Simulation summary

## zinc-blende BAs, O incorporated on the As sublattice (OAs), charge state +1, O relaxed off-center
PBEsol results
remark: from a small supercell, whose images affect the defect strongly
d(O–B) for the 2 closest B neighboring O or its starting site: 1.48 Å
O–B stretching force constant for the 2 nearest B atoms among the neighbors of O and of its initial site: 11.2 eV/Å²
interatomic distance from O to its 3rd nearest B among the neighbours of O and of its original site: 2.73 Å
radial force constant for the 3rd shortest O–B contact (counting B atoms neighbouring O or its unrelaxed site): -1.4 eV/Å²
d(O–B) for the 4th closest B atom among the neighbours of O and of its initial site: 2.76 Å
O–B stretching force constant for the 4th nearest B among the neighbors of O and of its initial site: -1.4 eV/Å²